Simulation summary

* CdHgZn2Se4 in R3m: r2SCAN+D3(BJ)-ATM electron band mass 0.07 m0